First-principles data

tetragonal NiCu₅Al₂ (P4/mmm, #123), neutral antisite Ni on the Cu sublattice (Ni_Cu) (next to 4 Al and 8 Cu), supercell of 32 atoms by PBEsol -> density of states N(E) averaged over approximately E_F ± 0.4 eV 0.393 states/eV per atom
tetragonal La₂AuGe (P4/mmm, #123), Pt substitutional on Au (Pt_Au), site fraction 1/8 by PBEsol -> density of states N(E) averaged over approximately E_F ± 0.4 eV 0.804 states/eV per atom
rhombohedral IrCo₇Si₈ (R3, #146), Mn substitutional on Co (Mn_Co) (site 3 of 3), site fraction 1/14 by r2SCAN -> density of states N(E) averaged over approximately E_F ± 0.4 eV 0.472 states/eV per atom
tetragonal Nb₅W₂ (I4/mmm, #139), neutral vacant Nb site (Va_Nb) (site 2 of 3), supercell of 35 atoms by HSE06 -> density of states N(E) averaged over approximately E_F ± 0.4 eV 0.871 states/eV per atom
triclinic Ir₅RhSn₈ (P1, #1) by PBEsol -> density of states N(E) averaged over approximately E_F ± 0.4 eV 0.545 states/eV per atom, ΔE_mix vs. C2/m Rh₃Sn₄ and C2/m Ir₃Sn₄ -1.724 meV per atom
monoclinic Ti₂Mo₃Si₄ (P2₁/c, #14), Al substitutional on Si (Al_Si) (next to 4 Mo, 1 Si and 4 Ti), site fraction 1/16 by r2SCAN -> density of states N(E) averaged over approximately E_F ± 0.4 eV 0.646 states/eV per atom
trigonal Ta₄NbCN₄ (P3m1, #156), Sb substitutional on Nb (Sb_Nb), site fraction 1/4 by r2SCAN -> density of states N(E) averaged over approximately E_F ± 0.4 eV 0.301 states/eV per atom
monoclinic Ag₅SnSe₆ (C2/m, #12) by OFR2 -> density of states N(E) averaged over approximately E_F ± 0.4 eV 0.423 states/eV per atom
tetragonal FeCo₂Pt (P4mm, #99) by r2SCAN -> density of states N(E) averaged over approximately E_F ± 0.4 eV 0.791 states/eV per atom, degree of spin polarisation around E_F -63.71 %, largest atomic spin magnetic moment 3.035 μ_B
trigonal Ta₂TiSi₂C₅ (P3m1, #156), Ge substitutional on C (Ge_C) (next to 4 Si), site fraction 1/15 by TM -> density of states N(E) averaged over approximately E_F ± 0.4 eV 0.308 states/eV per atom
cubic BaIrP (P2₁3, #198) by HSE06 -> density of states N(E) averaged over approximately E_F ± 0.4 eV 0.243 states/eV per atom
rhombohedral Ga₂Al₃ (R3̄m, #166) by PBEsol -> density of states N(E) averaged over approximately E_F ± 0.4 eV 0.368 states/eV per atom